Simulation summary

Formula, Case, Theory, Remark, Result
reaction Al(CH3CH(CH2)CH3)2(EtCp)* → Al(CH3CH(CH2)CH3)(EtCp)* + CH3CH(CH2)CH3* on Al/Ru-terminated RuAl(110), -, rev-vdW-DF2, -, "breaking Al-C bond distance at the TS 2.99 Å; imaginary frequency of the transition state (magnitude, rigid slab) 87 cm^-1; net Bader charge of the adsorbate at the transition state -0.21 e; zero-point energy correction to the forward activation energy 0.00 eV"
the reaction Al(C2H5)3* → Al(C2H5)2* + C2H5* on Al-terminated θ-CuAl2(001) precovered with 1.1 hfac per nm², "1.83 nm² cell, hfac: hexafluoroacetylacetonate", rev-vdW-DF2, the surface itself rearranges, "breaking Al-C bond distance at the TS 3.16 Å; imaginary frequency of the transition state (magnitude, rigid slab) 27 cm^-1; zero-point energy correction to the forward activation energy 0.01 eV"
reaction Al(C2H5)2(acac)* → Al(C2H5)(acac)* + C2H5* on Al-terminated Ni2Al3(10-11), acac: acetylacetonate, rev-vdW-DF2, -, "breaking Al-C bond distance at the TS 2.11 Å; imaginary frequency of the transition state (magnitude, rigid slab) 24 cm^-1; net Bader charge of the adsorbate at the transition state -1.88 e; zero-point energy correction to the forward activation energy 0.01 eV"
elementary step Al(CH3)2Cl* → Al(CH3)Cl* + CH3* on CoAl(110) (Al/Co termination) precovered with 6.6 Cl per nm², simulation cell of 0.91 nm² in the surface plane, rev-vdW-DF2, "the program warned about an electronic state; the layer rearranges into a higher form than its reference, and a lower one may exist", "breaking Al-C bond distance at the TS 2.42 Å; imaginary frequency of the transition state (magnitude, rigid slab) 62 cm^-1; net Bader charge of the adsorbate at the transition state -0.03 e; zero-point energy correction to the forward activation energy -0.02 eV"